First-principles data

Within HSE06, Cl substituting for S in Na3VO3S (space group R3c) (1 in 4) is found to have a theoretical maximum bandgap in the neighbourhood of the Fermi energy of 2.214 eV, a theoretical gap between the highest occupied and lowest unoccupied levels of 2.074 eV, a net μ_spin per cell of 1 Bohr magnetons and a maximum site-projected spin moment of 0.894 Bohr magnetons.
Within r2SCAN, an Al_Zn center in strontium cobalt zinc oxide (Sr3CoZnO6) (space group #167) (sublattice concentration 1/4) is found to have a maximum site-projected spin moment of 0.681 Bohr magnetons.
the Fe-Ni compound Fe2Ni5 (space group #15) was studied in LDA (remark: doubtful: it includes the strain energy of another functional's geometry), where its heat of formation equals 0.0 eV atom⁻¹.
A Na_Sr center in strontium palladium bismuth oxide (SrPdBi2O6) (space group #146) (sublattice concentration 1/4) was studied in AM05, where its theoretical maximum bandgap in the neighbourhood of the Fermi energy equals 0.373 eV and its theoretical gap between the highest occupied and lowest unoccupied levels equals 0.152 eV.
Within HSE06, a Br_Se center (next to 2 Cd and 2 Zn) in Cd3Zn5S5Se3 (space group #8) (sublattice concentration 1/6) is found to have a theoretical maximum bandgap in the neighbourhood of the Fermi energy of 1.923 eV and a theoretical gap between the highest occupied and lowest unoccupied levels of 0.000 eV.
A (110) slab of Ta-Nb compound Ta2Nb5 (space group #139) (t_film = 6.9 Å) was studied in MACE-MPA-0 (machine-learned potential), where its γ_surf equals 2.1 J/m^2.
Within GAM, the Fe-Pt-Pd-Ni compound FePtPdNi5 (space group #123) is found to have a density of states within about 0.4 eV of the Fermi energy of 1.090 states/eV per atom, a spin polarization near the Fermi level of -64.82 % and a maximum site-projected spin moment of 3.052 Bohr magnetons.
Within r2SCAN+rVV10, a sheet of Fe2Ga2S5 (space group P63/mmc) (1 layer) (remark: not the ground state) is found to have a heat of formation of -0.7 eV atom⁻¹.
Within DD-r2SCANH, an Ag_Pt center in cesium platinum hydride (Cs2PtH4) (space group #136) (sublattice concentration 1/4) is found to have a theoretical gap between the highest occupied and lowest unoccupied levels of 2.606 eV, a net μ_spin per cell of 1 Bohr magnetons and a maximum site-projected spin moment of 0.196 Bohr magnetons.
A (11-20) slab of lanthanum palladium phosphide (LaPdP) (space group #194) (t_film = 6.3 Å) was studied in PBEsol, where its E_vac − E_F equals 3.5 eV.
The (010) surface of Au3In2Sn (space group P21/m) (7.7 Å film) was studied in PBEsol, where its average nearest-neighbor distance ⟨d_NN⟩ equals 2.765 Å, its distance between the top and bottom atomic planes of the slab equals 6.120 Å and its closest atom–atom distance equals 2.743 Å.
Within r2SCAN+D3(BJ), Ge2PtSe2Te2 (space group #12) is found to have a volume of 25 Å³ per atom.
A (11-20) slab of magnesium bismuth oxide (MgBiO3) (space group #148) (t_film = 11.1 Å) was studied in HSE06, where its average nearest-neighbor distance ⟨d_NN⟩ equals 2.009 Å, its distance between the top and bottom atomic planes of the slab equals 9.921 Å and its closest atom–atom distance equals 1.942 Å.
Cd2Zn3S2Se3 (space group #44) was studied in r2SCAN+SOC (remark: doubtful: it includes the strain energy of another functional's geometry), where its heat of formation equals -0.8 eV atom⁻¹.
Within r2SCAN, a neutral Rh-on-Co antisite in SrRhCoSi2 (space group I-4m2) (25-atom cell, from the pure elements) is found to have a formation enthalpy of -1.4 eV.
The (100) surface of LiInS2 (space group Pna21) (6.9 Å film) was studied in r2SCAN+D3(BJ)-ATM, where its electron affinity (EA) equals 4.0 eV.